DFT results

Compound	Symmetry	Case	experiment	Functional	Remark	Result
KTaO2S	P4/mmm	at 10 GPa	-	DFT-PBE	-	change in volume -6.276 %
In2GaAlO4	P-3m1	-	-	DFT-PBEsol	-	lowest optical phonon at the zone centre (negative if imaginary) 43.95 cm⁻¹
PdNi3Ge4	Pm	-1.6% biaxial strain in the (010) plane	-	optB86b-vdW	-	calculated band gap 0.0 eV
Pb2HfZrO6	I4mm	-	-	DFT-PBEsol	-	mean electron effective mass 0.32 m_e
rock-salt ZnO	Fm-3m	-	ZnO (P63mc): band gap = 3.2 eV (bulk)	GW (G₀W₀@PBE)	-	calculated smallest direct gap 3.156 eV
WMo2N3	P63/mmc	-	-	DFT-PBE	doubtful: it includes the strain energy of another functional's geometry	energy relative to the P-6m2 order -2.326 meV/atom
AlB2-type ThAl2	-	-	-	DFT-PBEsol	-	calculated band gap 0.0 eV
Al6P4SbAs	Cm	-	-	GFN1-xTB (tight binding)	-	lowest optical phonon at the zone centre (negative if imaginary) 60.66 cm⁻¹
W2Ni	Fm-3m	-	-	EAM (force field)	-	shear modulus (Hill average) 40.31 GPa; Young's modulus (Hill average) 113.1 GPa; elastic constant C11 252.5 GPa; elastic constant C12 165.0 GPa; elastic constant C44 38.17 GPa; Poisson's ratio (Hill average) 0.403
ordered Zr0.5Ti0.5Si	Pmmm	at 6 GPa	-	DFT-PBE	-	calculated band gap 0.0 eV
epsilon-Fe	-	+0.75% biaxial strain in the (10-10) plane	-	EAM (force field)	-	energy relative to the unstrained cell 0.777 meV/atom; mean in-plane stress, positive in tension 1.368 GPa
Pt3CdO6	Cmmm	-	-	DFT-r2SCAN	doubtful	hole mass (harmonic mean over directions) 0.999 m_e
In3GaAlSb5	P1	P1 order with 40% unlike pairs	-	DFT-PBE	-	density 5.146 g/cm³; mean distance to the nearest neighbour 2.751 Å; lattice constant a 7.921 Å; lattice constant b 9.149 Å; lattice constant c 10.24 Å
CSi7	Pm	-1.5% uniaxial strain along [100]	-	DFT-PBE	-	volume 17 Å³/atom
InGa2As2Sb	P3m1	-	-	DFT (LDA)	doubtful	density of states within about 0.2 eV of the Fermi level 0.030 states/eV per atom
ordered Ta0.5Nb0.5C	P4/mmm	-	-	TPSS	-	formation energy -0.7 eV/atom
SnO2	P3121	-	SnO2 (cassiterite, P42/mnm): density = 6.99 g/cm³ (gem-quality mineral)	DFT-PBE	-	density 4.553 g/cm³; mean distance to the nearest neighbour 1.963 Å; lattice constant a 5.468 Å; lattice constant c 6.369 Å; mean distance from the Sn site to its 4 nearest neighbours 1.967 Å
Mg2GeZnO4	P4mm	-	-	MACE-MPA-0 (machine-learned potential)	-	lowest optical phonon at the zone centre (negative if imaginary) -220.3 cm⁻¹
delta-TaN	Fm-3m	-	-	LAK	-	density of states within about 0.2 eV of the Fermi level 0.388 states/eV per atom
ScSb3STe5	R3m	-	-	PBE+D3(BJ)	-	formation energy -0.4 eV/atom
LaCeH6	R-3m	-	-	DFT-PBE	-	volume 10 Å³/atom
Ba2TiSnO6	Pmm2	-0.8% uniaxial strain along [001]	-	PET-OMAD-S (machine-learned potential)	-	energy relative to the unstrained cell 0.459 meV/atom; uniaxial stress, positive in tension -1.376 GPa
KLiS	P63/mmc	-	-	DFT-r2SCAN	-	elastic constant C33 41.42 GPa; elastic constant C44 20.61 GPa; Poisson's ratio (Hill average) 0.204; longitudinal speed of sound in a polycrystal 5.555 km/s; transverse speed of sound in a polycrystal 3.387 km/s; elastic Debye temperature 393.1 K
AuNi6Al	P4/mmm	-	-	PET-OMat-S (machine-learned potential)	-	formation energy -0.2 eV/atom
TaMoN2	P3m1	-	-	PET-OMAD-S (machine-learned potential)	-	formation energy -0.6 eV/atom
Tl2BiSbTe4	C2/m	-	-	DFT-PBEsol	-	shear modulus (Hill average) 21.56 GPa; Young's modulus (Hill average) 53.84 GPa; Poisson's ratio (Hill average) 0.249; longitudinal speed of sound in a polycrystal 2.866 km/s; transverse speed of sound in a polycrystal 1.657 km/s; elastic Debye temperature 170.7 K
Mn2NBr	R-3m	-	-	HSEsol	not the ground state	net magnetic moment 2.3 μB/atom
Ag2CuSn	P3m1	at 4 GPa	-	DFT-PBEsol	doubtful	density of states within about 0.4 eV of the Fermi level 0.335 states/eV per atom
HfZr2SiO8	C2/m	-	-	DFT-PBEsol	-	shortest distance from O to its first shell of neighbours 1.820 Å; longest distance from O to its first shell of neighbours 2.114 Å
K2WCl6	Fm-3m	-	-	DFT-PBEsol	-	density of states within about 0.2 eV of the Fermi level 1.051 states/eV per atom
ordered Sn0.5Si0.5O2	C2	-1.5% biaxial strain in the (100) plane	-	HSE06@PBE	-	calculated band gap 4.7 eV
cubic double perovskite Ba2ZnWO6	-	-	-	DFT (LDA)	-	calculated band gap 2.9 eV